Calculated properties

When NaAg3Cl2I2 (C2) is calculated with SG4, the mean electronic dielectric constant ε∞ is 4.074 and the polarization-averaged long-wavelength refractive index is 2.018. We ran GGA-PBEsol on RaBi2O6 (P-31m) and found that its bulk modulus K is 73 GPa. When Ba3Sr3P3ICl2 (Cm) is calculated with SG4, the calculated bandgap energy is 1.29 eV. When AuGeTaO5 (C2/c) is calculated with DSH+SOC, the calculated Eg (direct) is 3.808 eV. When RuAl7 (P2/m) is calculated with GGA-PBEsol (remark: without LO-TO splitting), the maximum zone-center phonon frequency (no LO-TO splitting) is 394 cm-1. We ran PET-OMAD-S (machine-learned potential) on Ta5VN6 (P-6) and found that its modulus of rigidity (Hill average) is 175.7 GPa, its polycrystalline Young's modulus (Hill) is 439.9 GPa, its elastic stiffness coefficient c11 is 490.6 GPa, its elastic stiffness coefficient c12 is 218.1 GPa, its elastic stiffness coefficient c13 is 152.1 GPa and its elastic stiffness coefficient c33 is 640.9 GPa. We ran HSE06+D3(BJ) on SnHfTa2S8 (P2/m) and found that its cell volume per atom is 20.0 Å³/atom. When Mg4SnSSe4 (R3m) is calculated with PET-MAD-S 1.6 (machine-learned potential) (remark: without LO-TO splitting), the maximum zone-center phonon frequency (no LO-TO splitting) is 333 cm-1. We ran GGA-PBEsol on Sr4SiGeO8 (F222) and found that its electron band mass is 0.41 m₀. When YAlIn2N4 (P-42m) is calculated with r²SCAN, the density ρ is 5.665 g/cm³, the avg. NN distance rNN is 2.028 angstrom, the lattice parameter a is 4.951 angstrom, the lattice parameter c is 4.803 angstrom and the ⟨dNN⟩ (Al site, 4-fold coordination) is 1.928 angstrom. We ran Stillinger-Weber (force field) on Cd3Hg2S5 (R3m) (-3% uniaxial deformation along [0001], cell otherwise fixed) (remark: without LO-TO splitting) and found that its maximum zone-center phonon frequency (no LO-TO splitting) is 388 cm-1. When Ga2AlB3N2P4 (Cm) (under biaxial strain of +1.5% in the (001) plane) is calculated with HSE06, the calculated bandgap energy is 1.08 eV. When MgZr3N (Pm-3m) is calculated with LDA, the bulk modulus K is 143 GPa. We ran GGA-PBEsol on YScIn2N4 (R-3m) (+1.6% uniaxial deformation along [0001], cell otherwise fixed) and found that its avg. NN distance rNN is 2.327 angstrom, its smallest first-neighbour distance of scandium is 2.280 angstrom and its longest Sc–neighbour distance in the first coordination sphere is 2.280 angstrom. We ran WC on Zr4Mo (I4/m) (cell parameters taken from Ti4Mo) and found that its calculated bandgap energy is 0.00 eV. When PtNi (R-3m) (-1% biaxial strain in the (11-20) plane) is calculated with r²SCAN (remark: without LO-TO splitting), the maximum zone-center phonon frequency (no LO-TO splitting) is 244 cm-1. We ran HSE06 on pyrite-type GeN2 (Pa-3) (pressure: 20 GPa) and found that its calculated Eg (direct) is 5.257 eV. When RhCu4Al5 (P4/mmm) is calculated with GGA-PBEsol, the formation enthalpy is -0.36 eV atom⁻¹. We ran GGA-PBEsol on Ca2FeH6 (Fm-3m) and found that its cell volume per atom is 9.2 Å³/atom. We ran GGA-PBEsol on RbCd4P2As (R-3m) and found that its cell volume per atom is 25.2 Å³/atom. When CdZnPb2As4 (I-4) is calculated with PET-OMAD-S (machine-learned potential), the bulk modulus K is 48 GPa. When GdCuOSe (P4/nmm) (+2.25% [100] uniaxial strain) is calculated with GGA-PBEsol, the minimum optical phonon frequency ω_min at the Γ point (imaginary modes negative) is 55.53 cm-1. We ran PET-OMat-S (machine-learned potential) on MoV2TaC4 (R3m) (remark: without LO-TO splitting) and found that its maximum zone-center phonon frequency (no LO-TO splitting) is 671 cm-1. We ran HSE06 on Ba3W2O9 (R-3m) and found that its calculated bandgap energy is 4.21 eV. When Pb2Cd2S3Se (R-3m) (shear strain of +1.2% between the [1-100] and [0001] directions) is calculated with HSE06, the minimum optical phonon frequency ω_min at the Γ point (imaginary modes negative) is 43.52 cm-1. We ran r²SCAN on SnCN2 (P63/mmc) and found that its cell volume per atom is 16.4 Å³/atom. When Nb2Cu3 (Immm) is calculated with HSEsol, the calculated bandgap energy is 0.00 eV. We ran HSE06 on CdO (I4/m) and found that its lattice parameter a is 9.069 angstrom, its lattice parameter c is 3.762 angstrom, its density ρ is 5.514 g/cm³ and its avg. NN distance rNN is 2.122 angstrom. In the lab, CdO (cubic, Fm-3m) shows a density of 8150 kg/m³ (298 K). We ran HSE06 on HfPt2 (I4/mmm) (remark: without LO-TO splitting) and found that its maximum zone-center phonon frequency (no LO-TO splitting) is 157 cm-1. When InSbSe3 (Cm) is calculated with r2SCAN+D3(BJ), the cell volume per atom is 26.3 Å³/atom. When In2GaAlSb3As (P1) (under biaxial strain of -2% in the (001) plane) is calculated with PET-MAD-S 1.6 (machine-learned potential) (remark: without LO-TO splitting), the maximum zone-center phonon frequency (no LO-TO splitting) is 335 cm-1. We ran GGA-PBEsol on AgNaSn2F6 (R3) and found that its minimum optical phonon frequency ω_min at the Γ point (imaginary modes negative) is 62.72 cm-1, its mean electronic dielectric constant ε∞ is 3.593, its polarization-averaged long-wavelength refractive index is 1.896 and its birefringence (ne − no) is 0.099.